HSE predicts that the beryllium strontium fluoride BeSrF₄ (space group Pmmn) has a calculated band gap of 9.52 eV.
HSEsol predicts that a sheet of In4TeS3 (+1% biaxial strain in its plane) has a calculated smallest direct gap of 2.606 eV.
GGA-PBE gives the cadmium zinc oxide Cd₃Zn₅O₈ (space group Pm) a calculated band gap of 0.21 eV.
GGA-PBE predicts that Zn₅Cd₅S₂Se₈ (space group Cm) has a lattice constant a of 34.29 Å, a lattice constant b of 4.167 Å, a lattice constant c of 7.248 Å, a density of 5.094 g/cm³, a mean distance to the nearest neighbour of 2.508 Å and a β of the conventional cell of 93.87 °.
optB88-vdW predicts that Li (space group Im3̄m) has a calculated band gap of 0.00 eV. As measured, it has a band gap of 0 eV (bcc, a metal, no gap).
LDA gives InBN2 (space group C2/m) an energy of formation of -0.27 eV per atom.
WC gives HgMg₃SeSTe₂ (space group P3m1) a hole mass (harmonic mean over directions) of 0.196 m_e.
GGA-PBEsol predicts that K₂ClBr (space group R3̄m) (-2% biaxial strain in the (0001) plane) has a calculated band gap of 4.52 eV.